DFT results

Calculations on an O-vacancy defect near the Hf0.5Zr0.5O2(100) (orthorhombic)/SiO2 (amorphous) interface (0.3 Å into the orthorhombic Hf0.5Zr0.5O2 from interface 1, at a site bonded to 1 Hf + 1 Si + 1 Zr) with HSE06 hybrid DFT (remark: one site in one model; this method missed its lab check; includes rebonding) yield a vertical level above valence band of orthorhombic Hf0.5Zr0.5O2 (charge 0 to -1) of 5.80 eV, a relaxation energy after the vertical transition (charge 0 to -1) of 0.78 eV, a vertical level above valence band of orthorhombic Hf0.5Zr0.5O2 (charge -1 to 0) of 3.16 eV, a relaxation energy after the vertical transition (charge -1 to 0) of 1.86 eV and a mass-weighted displacement ΔQ between the charge states (0/-1) of 6.1 amu^½ Å.